Computed values

Crystal; Symmetry; Method; Atomic volume [Å³/atom]
Tl₂GaSnSe₄; C2; r2SCAN+rVV10; 28
YSc₃In₄; Pmma; r2SCAN; 23
NiFeNbO₄F₂; Pm; r2SCAN+U; 11
WPt₄Cu; C2/m; r2SCAN; 15
La2Rh3; Fdd2; r2SCAN; 21
CaLa2Pt4Ga3; P-4m2; r2SCAN; 21
Cu₂PtS₄; Imma; r2SCAN; 17
C₁₅H₁₅N₃O₅; P1̄; r2SCAN+rVV10; 9
MgHf3Ru4; P4/mmm; r2SCAN; 16
Mg₂Pd₂Au; Cmc2₁; r2SCAN; 16
TaFeGe; P6̄2m; r2SCAN; 14
LiTlScBr₅; C2/c; r2SCAN+rVV10; 30
SrPd₂In₂; C2/m; r2SCAN; 24
KNa₄Ag₃F₁₂; Im3̄; r2SCAN; 14
Fe6GaGe; P-6m2; r2SCAN; 12
SrBiCuTe₃; P2₁/m; r2SCAN+rVV10; 31